| Formula | Case | Method | Remark | Result |
|---|---|---|---|---|
| crystalline InGaZnO$_{4}$ (R3m) containing 7.7×10²⁰ cm⁻³ of substitutional Tl on 6.25% of the Zn positions | crystal with Ga and Zn in separate layers, periodic array of neutral dopants, at the undoped r2SCAN lattice, no spin-orbit coupling | LAK on r²SCAN geometries | the same calculation in HSE06 missed its lab check | theoretical ΔE$_{g}$ (undoped host, same electron density, jellium background) 0.010 eV; upward shift of the absorption onset energy (pristine host, same electron density, uniform neutralising background) 0.990 eV; Drude effective mass of the pure host with as many conduction electrons on a homogeneous positive background 0.393 m_e; bare plasma frequency ω$_{p}$ of the dopant-free host with equally many electrons in jellium 1.64 eV |
| clean ($\bar{1}$11) facet of m-HfO$_{2}$ | etch step Cl2(g) → Cl (on 1 Hf and 1 O) + Cl (on 1 Hf), with the surface's Hf-O parted (Cl2 breaking its Cl-Cl bond), 1.31 nm² cell | r²SCAN+rVV10 | - | ΔZPE of adsorption before reaction 0.03 eV; ZPE correction to the reaction energy (separated reactants → product) 0.04 eV |
| gas-phase reaction (C5H5)Rh(CH2CHCHCH2) + HI → Rh(CH$_{2}$CHCHCH$_{2}$)I + cyclopentadiene | - | transition-state theory with Eckart tunneling on PBE0-D3(BJ)//ωB97X-D3(BJ) | the same calculation in ωB97M-V missed its lab check on rates | log10 k$_{HPL}$ at 100 °C (k in cm³/molecule/s) -21.6; log10 k$_{HPL}$ at 200 °C (k in cm³/molecule/s) -20.0; log10 k$_{HPL}$ at 300 °C (k in cm³/molecule/s) -18.9; log10 k$_{HPL}$ at 400 °C (k in cm³/molecule/s) -18.2 |
| amorphous phase of In-Ga-Zn-O with 1:4:1 cation stoichiometry | O atom (bonded to 1 In and 2 Ga; 3.68 Å from the defect) at interstitial H (charge -1; as a hydroxyl; nearest metals Ga at 2.2 Å, Ga at 2.7 Å, Ga at 2.7 Å, Ga at 2.8 Å and In at 3.0 Å) | r2SCAN meta-GGA | not checked against measurements; a learned potential made the glass; metals trap two of the electrons, and in HSE06 such forms are almost never as stable as charge +1; includes a lasting rearrangement of the glass; without the cell's charged background, about 0.2 eV higher per unit of positive charge; with the core hole its sign may differ | O 1s XPS binding energy shift (initial-state approximation) referenced to the mean of all O sites in the defect-free film -0.16 eV; defect-induced initial-state shift in the O 1s binding energy of the same atom 0.05 eV |
| scission of the Si-N bond of Si(NH$_{2}$)$_{2}$(OH)-NHSiH$_{3}$ (a Si3N4 model cluster) by OH⁻ in aqueous solution | 4 further explicit waters, etchant at 1 mol/L, associative path | LC-ωPBE-D3(BJ)/SMD//B3LYP-D4 | this method missed its lab check; ωB97M-V's Si-N barriers are far below those from measured etch rates | Gibbs free energy barrier at 25 °C (largest rise from the reactants or any preceding minimum) 58.4 kJ/mol; log10 of the Eyring rate constant per bond (s⁻¹) at 25 °C and 1 M etchant 2.6 |
| clean GaAs(110) surface | reaction CCl4(g) → CCl3* + Cl* (dissociative adsorption; CCl3 goes to the As atom and Cl to the Ga atom) at two bonded surface atoms (bare Ga and bare As), 1.35 nm² cell | r²SCAN+rVV10 | this method missed its lab check on barriers | transition-state energy relative to the adsorbed state 0.43 eV; E$_{TS}$ − E(separated reactants) -0.02 eV; E$_{a}$,rev 2.10 eV; maximum uphill energy along the reaction pathway, from any state to any later one 0.43 eV |
| InGaZnO$_{4}$ (amorphous) | Zn atom (neighbours O at 1.99, 2.03, 2.06 and 2.08 Å; H at 1.73 Å; nearest metal In at 2.93 Å; 1.73 Å from the defect) at an O vacancy with one H 2.7 Å away (charge -1; as H on metal; the missing O was bonded to 1 In and 2 Zn; the metals nearest to the vacant site are Zn at 1.2 Å, Zn at 1.8 Å, In at 2.3 Å, Ga at 2.9 Å and Ga at 2.9 Å) | HSE06 on r²SCAN geometries | such values missed their lab check; a learned potential made the glass; metals trap two of the electrons, and in HSE06 such forms are almost never as stable as charge +1 | C_Q(⁶⁷Zn) 19.9 MHz; quadrupole asymmetry parameter η 0.60 |
| α-cristobalite SiO2(101) with 4.9 single silanols per nm² | C atom (in a molecule with no bond to the surface; bonded to 2 H, C and Si) of intact adsorbed Si(nPr)(OMe)3, coverage 0.61 per nm² | r²SCAN on r²SCAN+rVV10 geometries | - | atoms-in-molecules (AIM) charge on C in the ground state -0.74 e; net Bader charge of the core-ionized carbon atom, core-hole charge included -1.41 e; adsorbate Bader electron gain in the core-hole state (overstates charge transfer) 0.06 |